{"compound": "rhombohedral BaCa3Ge8", "space_group": "R32, #155", "system": "-4.5% axial strain along [0001] at fixed cross-section", "method": "PET-MAD-S 1.6 (machine-learned potential)", "energy relative to the unstrained cell [meV/atom]": 13.73, "uniaxial stress, positive in tension [GPa]": -4.188}